Simulation summary

SiBrCl* dissociation to SiBr* + Cl* over Si-terminated TiSi(210) (lattice constants b < c < a) was studied in harmonic transition-state theory on optB88-vdW//rev-vdW-DF2 (remark: the same calculation in rev-vdW-DF2 missed its lab check on barriers), where its decadic logarithm of the forward rate coefficient in s⁻¹ at 200 °C equals 11.6, its decadic logarithm of the forward rate coefficient in s⁻¹ at 300 °C equals 11.8, its decadic logarithm of the forward rate coefficient in s⁻¹ at 400 °C equals 11.9 and its log10 of the reverse rate constant in s⁻¹ at 300 °C, per site at unit coverages equals 11.2.

Within harmonic transition-state theory on r²SCAN+rVV10//rev-vdW-DF2, *CH2C(O)NC + *O → *CHC(O)NC + *OH on Ru(10-15) (remark: the same calculation in rev-vdW-DF2 missed its lab check on barriers) is found to have a log10 of the forward rate coefficient in s⁻¹ per surface site at 200 °C, for unit coverages of the reactants of -2.8, a log10 of the forward rate coefficient in s⁻¹ per surface site at 300 °C, for unit coverages of the reactants of 0.0, a log10 of the forward rate coefficient in s⁻¹ per surface site at 400 °C, for unit coverages of the reactants of 1.9 and a log10 of the reverse rate constant in s⁻¹ at 300 °C, per site at unit coverages of 4.3.

Within harmonic transition-state theory on r²SCAN+rVV10//rev-vdW-DF2, the reaction HCO* → CO* + H* on W(110) (remark: the same calculation in rev-vdW-DF2 missed its lab check on barriers) is found to have a decadic logarithm of the forward rate coefficient in s⁻¹ at 200 °C of 4.9, a decadic logarithm of the forward rate coefficient in s⁻¹ at 300 °C of 6.5, a decadic logarithm of the forward rate coefficient in s⁻¹ at 400 °C of 7.6 and a log10 of the reverse rate constant in s⁻¹ at 300 °C, per site at unit coverages of 3.9.

Within harmonic transition-state theory on RPBE//rev-vdW-DF2, the reaction Ru(CH3NC(CH3)NCH2)* → Ru* + CH3NC(CH3)NCH2* on Al-terminated RuAl(100) is found to have a decadic logarithm of the forward rate coefficient in s⁻¹ at 200 °C of -0.9, a decadic logarithm of the forward rate coefficient in s⁻¹ at 300 °C of 1.6, a decadic logarithm of the forward rate coefficient in s⁻¹ at 400 °C of 3.4 and a log10 of the reverse rate constant in s⁻¹ at 300 °C, per site at unit coverages of 1.2.

Within harmonic transition-state theory on RPBE//rev-vdW-DF2, the reaction TaCp(CO)* → Ta(CO)* + (Cp)* on Si-terminated TaSi2(10-12) (remark: the surface itself rearranges; the barrier may be too low, as DFT didn't follow the whole path; a much lower path may exist; DFT didn't follow the whole path) is found to have a decadic logarithm of the forward rate coefficient in s⁻¹ at 200 °C of -19.8, a decadic logarithm of the forward rate coefficient in s⁻¹ at 300 °C of -14.0, a decadic logarithm of the forward rate coefficient in s⁻¹ at 400 °C of -9.9 and a log10 of the reverse rate constant in s⁻¹ at 300 °C, per site at unit coverages of -3.4.

the reaction cyclo[C(CH2CH3)(Si)CHCHCHCH]* → (EtCp)* + Si* on Ni/Si-terminated NiSi(010) (axes b < a < c) was studied in harmonic transition-state theory on RPBE//rev-vdW-DF2, where its decadic logarithm of the forward rate coefficient in s⁻¹ at 200 °C equals 9.1, its decadic logarithm of the forward rate coefficient in s⁻¹ at 300 °C equals 9.9, its decadic logarithm of the forward rate coefficient in s⁻¹ at 400 °C equals 10.5 and its log10 of the reverse rate constant in s⁻¹ at 300 °C, per site at unit coverages equals 6.0.

Within harmonic transition-state theory on r²SCAN+rVV10//rev-vdW-DF2, the reaction N(CH3)2* → CH3NCH2* + H* on Al/Rh-terminated RhAl(110) (remark: the same calculation in rev-vdW-DF2 missed its lab check on barriers) is found to have a decadic logarithm of the forward rate coefficient in s⁻¹ at 200 °C of 7.8, a decadic logarithm of the forward rate coefficient in s⁻¹ at 300 °C of 8.7, a decadic logarithm of the forward rate coefficient in s⁻¹ at 400 °C of 9.3 and a log10 of the reverse rate constant in s⁻¹ at 300 °C, per site at unit coverages of 7.1.

Al(CH3CH(CH2)CH3)Br2* → AlBr2* + CH3CH(CH2)CH3* on the Al-terminated γ-TiAl(110) surface was studied in harmonic transition-state theory on RPBE//rev-vdW-DF2 (remark: the saddle has no imaginary mode on a rigid slab), where its decadic logarithm of the forward rate coefficient in s⁻¹ at 200 °C equals 8.5, its decadic logarithm of the forward rate coefficient in s⁻¹ at 300 °C equals 9.1, its decadic logarithm of the forward rate coefficient in s⁻¹ at 400 °C equals 9.6, its log10 of the reverse rate constant in s⁻¹ at 300 °C, per site at unit coverages equals 9.1 and its log10 of the reactive sticking coefficient at 300 °C equals -2.2.